Ni3Cu3Al2 (R-3m)
functional: PBEsol
calculated band gap: 0.00 eV

In2CO (P3m1)
functional: WC
calculated band gap: 0.00 eV

KSrLaTeO6 (F-43m)
functional: r²SCAN
calculated band gap: 2.96 eV

ordered PbS0.25Se0.25Te0.5 (Pmm2), +1.6% biaxial strain in (010), no Poisson relaxation
functional: r²SCAN
calculated band gap: 0.78 eV

ordered InAs0.5P0.5 (P-4m2), -1% uniaxial strain parallel to [001]
functional: r²SCAN
calculated band gap: 0.33 eV

K3Cl2I (P-6m2), at 4 GPa
functional: WC
calculated band gap: 3.49 eV

ordered LiTa0.5Nb0.5O3 (C2/m)
functional: HSEsol
calculated band gap: 5.21 eV

K2TaNbO6 (R3m)
functional: HSE06@PBE
calculated band gap: 3.86 eV
experimental value: KTa0.5Nb0.5O3 (alloy): band gap = 3.6 eV

NaLiNb2O6 (R3)
functional: BLYP
calculated band gap: 3.04 eV

NbWMo2S8 (P3m1), -0.75% uniaxial strain along [1-100]
functional: rev-vdW-DF2
calculated band gap: 0.00 eV

Cr5Te8 (C2/m)
functional: PBE
calculated band gap: 0.00 eV

ordered K0.5Rb0.5AlGeO4 (P3), +3% biaxial strain in (0001), no Poisson relaxation
functional: r²SCAN
calculated band gap: 4.24 eV

Hg2GeSe4 (Fmm2)
functional: PBE0@PBE
calculated band gap: 1.91 eV
experimental value: Hg2GeSe4 (low-temperature tetragonal, I-4): band gap = 1.17 eV

2H-SnS2 (P-3m1)
functional: PBEsol+D3
calculated band gap: 1.08 eV
experimental value: band gap = 2.22 eV (CdI2 type, single crystal, 300 K, indirect, allowed transitions, optical absorption)

HfVNb2Si8 (Imm2)
functional: PBEsol
calculated band gap: 0.00 eV

titanium monosilicide (Cmmm), +1% uniaxial strain parallel to [001]
functional: PBE
calculated band gap: 0.00 eV
experimental value: unstrained TiSi (Pnma): band gap = 0 eV (metallic, no gap)

L12 LaPd3 (Pm-3m)
functional: r²SCAN+rVV10
calculated band gap: 0.00 eV
experimental value: band gap = 0 eV (a metal, no gap)

ordered PtNiGe0.5Si1.5 (Pm), +2% biaxial strain in (010), no Poisson relaxation
functional: PBE
calculated band gap: 0.00 eV

cubic germanium monotelluride
functional: PBE
calculated band gap: 0.38 eV
experimental value: GeTe (amorphous): optical gap = 0.7 eV (amorphous)

ordered AlP0.5Sb0.5 (R3m), external pressure of 8 GPa
functional: GW (G₀W₀@PBE)
calculated band gap: 0.87 eV

tsumoite (bismuth monotelluride), [0001], [1-100] shear strain component = +1.5%
functional: HSEsol
remark: doubtful: the step to a band edge, which was taken from another method's bands, may not hold here
calculated band gap: 0.00 eV

Hf4CN3 (Pm-3m), using the Nb4CN3 cell parameters
functional: r²SCAN
calculated band gap: 0.00 eV

AuGa3 (Pm-3n), external pressure of 2.5 GPa
functional: r²SCAN+SOC
calculated band gap: 0.00 eV

ordered Sn0.75Ge0.25O (Cm)
functional: PBE0
calculated band gap: 2.94 eV